Crystal & Symmetry & System & measured & Method & Result \\
\hline
Mg2GeO4 & Imma & Ga substituting for Ge, 1 in 4 & Mg2GeO4 (spinel, Fd-3m): optical gap 5.1 eV (film, spectroscopic ellipsometry) & HISS & calculated widest gap near the Fermi level 4.859 eV; calculated gap between filled and empty levels 0.000 eV; net spin moment of the cell 1 μB; largest spin moment on one atom 0.331 μB \\
MnCu4ZnAl2 & P4/mmm & - & - & r2SCAN meta-GGA & density of states within about 0.4 eV of the Fermi level 0.322 states/eV per atom; spin polarisation near the Fermi level -18.25 %; largest spin moment on one atom 3.637 μB \\
ZrTi2TaGe2 & P4mm & - & - & optB88-vdW & density of states within about 0.4 eV of the Fermi level 0.723 states/eV per atom \\
LiCa2NSe & P4/mmm & C substituting for N, 1 in 8 & - & r2SCAN meta-GGA & substitution energy 4.0 eV \\